Calculated properties

rMS-RPBEl run on RaAs2O6 [P-31m], (10-11) surface, 10.4 Å film (remark: doubtful: it includes the strain energy of another functional's geometry) finished: surface energy = 0.4 J/m²
hybrid DFT (HSE06) run on Ge4C (110) [C2/m, monoclinic], 10.8 Å film (remark: doubtful: it includes the strain energy of another functional's geometry) finished: surface energy = 1.0 J/m²
DFT (r2SCAN) run on TiNbMo2 (110) [Fm-3m, cubic], 6.7 Å film finished: surface energy = 2.5 J/m²
hybrid DFT (HSE06) run on Ca6Zn5Ga (010) [Cmmm, orthorhombic], 15.3 Å film (remark: doubtful: it includes the strain energy of another functional's geometry) finished: surface energy = 0.7 J/m²
rev-vdW-DF2 run on BaCa2Sn [Cmcm], (001) surface, 9.0 Å film (remark: doubtful: it includes the strain energy of another functional's geometry) finished: surface energy = 0.6 J/m²
r²SCAN+SOC run on Ba2As [Fm-3m], (110) surface, 10.9 Å film (remark: doubtful: it includes the strain energy of another functional's geometry) finished: surface energy = 0.5 J/m²
PET-OMAD-S (machine-learned potential) run on HfTi2N2 (010) [Immm, orthorhombic], 8.2 Å film finished: surface energy = 1.8 J/m²
DFT (r2SCAN) run on Sc2HfIr2 (11-20) [P-3m1, trigonal], 4.5 Å film finished: surface energy = 1.7 J/m²
hybrid DFT (HSE06) run on BaNiGe [Pnma], (100) surface, 8.8 Å film (remark: doubtful: it includes the strain energy of another functional's geometry) finished: surface energy = 0.7 J/m²
DFT (r2SCAN) run on Ba2Au2Sn [Immm], (010) surface, 6.4 Å film finished: surface energy = 0.4 J/m²
PBEsol+D3(BJ) run on MgGa2Al2 (100) [I4/mmm, tetragonal], 8.2 Å film (remark: doubtful: it includes the strain energy of another functional's geometry) finished: surface energy = 1.2 J/m²
r²SCAN+SOC run on Ti2PtCuAl2 [P-6m2], (11-20) surface, 4.3 Å film (remark: doubtful: it includes the strain energy of another functional's geometry) finished: surface energy = 1.9 J/m²